formula	symmetry	case	method	remark	equilibrium activation energy Q for diffusion via V vacancies in the V-rich limit, measured from its lowest-energy site [eV]	equilibrium Ea for V-vacancy-assisted diffusion from the ground-state site, N-rich [eV]
VN	P-6m2	dissolved Fe, rich limits set by the pure elements or spontaneous vacancies, ignoring other compounds	optB86b-vdW on r²SCAN geometries	the same calculation in r2SCAN missed its lab check	6.98	4.25